First-principles data

MgCu4As2 in P42/mnm by r²SCAN → states at the Fermi level per eV per atom of its element (Cu 3d) 0.080, states at the Fermi level per eV per atom of its element (As 4s) 0.025, states at the Fermi level per eV per atom of its element (As 4p) 0.24
Mg3Ga2 in R-3c by r²SCAN → states at the Fermi level per eV per atom of its element (Ga 4s) 0.068, states at the Fermi level per eV per atom of its element (Ga 4p) 0.54